Calculated properties

Q: What does PBE give for Ta2O5 [#59] (remark: doubtful)?
A: The shortest distance between tantalum and a neighbouring atom is 1.884 Å.

Q: What does r²SCAN give for LuTaO4 [#7]?
A: The shortest distance between tantalum and a neighbouring atom is 1.898 Å.

Q: What does PBEsol give for M'-YTaO4 [#13] (started as Pc)?
A: The shortest distance between tantalum and a neighbouring atom is 1.875 Å.